| Crystal | Symmetry | System | Functional | Remark | Result |
|---|---|---|---|---|---|
| Ga2SiO5 | Cmc21, no. 36 | - | r2SCAN meta-GGA | - | ΔEf -2.34 eV/atom |
| RaBaSiO4 | Pnma | - | r2SCAN meta-GGA | - | theoretical Eg 5.33 eV |
| Rb2AgO(NO3) | P21, no. 4 | - | HSE06 hybrid DFT | - | theoretical Eg (direct) 2.22 eV |
| CrP2O7 | P-1, no. 2 | - | r²SCAN+U | - | net magnetic moment μ 0.20 Bohr magnetons per atom |
| K2O | Pnma, no. 62 | - | r2SCAN meta-GGA | - | clamped-ion permittivity ε∞ computed with the r2SCAN functional 3.02 |
| Cs5AgS2 | P21/c | - | an optimally tuned hybrid with spin-orbit coupling | - | theoretical Eg 2.91 eV |
| SrYO2 | P2/m, no. 10 | - | r2SCAN meta-GGA | - | cell volume per atom 18.4 A^3/atom |
| TiC6 | R-3m, no. 166 | - | r²SCAN+Gutzwiller | - | mass enhancement in the Gutzwiller approximation 1.13 |
| CsRb2In6 | P4/mmm | - | the RPA on the volume (on r²SCAN's orbitals) | - | volume in the random-phase approximation 42.51 A^3/atom |
| LiBe2BO4 | I-4, no. 82 | - | HSE06 hybrid DFT | - | theoretical Eg 8.52 eV |
| ZrCoPd2 | P4/mmm, no. 123 | - | r2SCAN meta-GGA | the magnetic order is undecided | net magnetic moment μ 0.20 Bohr magnetons per atom |
| Mn2CuAl (211) | Fm-3m, no. 225 | - | r2SCAN meta-GGA | - | workfunction 4.39 eV |
| MnCuZnP2 | Cm, no. 8 | - | r²SCAN+rVV10 | - | ΔEf -0.27 eV/atom |
| Fe4SnSe3S2 | P21/m, no. 11 | - | r²SCAN+rVV10 | - | ΔEf -0.40 eV/atom |
| VAs | P63/mmc, no. 194 | - | r²SCAN+rVV10 | - | maximum atomic magnetic moment μ_max 1.53 μ_B; μ_0M_s 0.00 T; magnitude of the spin polarisation P at the Fermi energy 0.00 %; energy of the lowest non-ferromagnetic order relative to the ferromagnetic state -94 meV per magnetic atom |
| NaBiTc2O6 | R32, no. 155 | - | SCAN | - | density ρ 7.40 g/cm³ |
| FeInReO6 | P-421m, no. 113 | - | HSE06 hybrid DFT | - | theoretical Eg 1.65 eV |
| LuYVMnC3 | Cm | - | r2SCAN meta-GGA | - | bulk modulus B 130 GPa |
| PbCuO2 | Imma, no. 74 | - | r2SCAN meta-GGA | - | largest altermagnetic splitting between spin-up and spin-down bands 0.22 eV; average AM spin splitting 0.041 eV; energy of the lowest non-altermagnetic order relative to the lowest altermagnetic order 13.9 meV per magnetic atom |
| TeO2 | Pnma | (011) surface | r²SCAN+rVV10 | perhaps lowered by a distortion | γ_surf 0.40 J m⁻² |
| Bi2GeTe4 | R-3m, no. 166 | - | vdW-DF3-opt2 | - | net magnetic moment μ 0.00 Bohr magnetons per atom |
| SrCoGe (105) | I41md, no. 109 | - | r2SCAN meta-GGA | - | γ_surf 0.86 J m⁻² |
| Y4As2Se3 | Immm, no. 71 | - | r²SCAN+rVV10 | - | density ρ 5.13 g/cm³; signed distance to the hull of all other phases (positive above) 21 meV atom⁻¹; cohesive energy 5.52 eV/atom |
| Ag3CuF6 | P21/c | - | r2SCAN meta-GGA | - | maximum atomic magnetic moment μ_max 1.06 μ_B; μ_0M_s 0.00 T; energy of the lowest non-ferromagnetic order relative to the ferromagnetic state -11 meV per magnetic atom |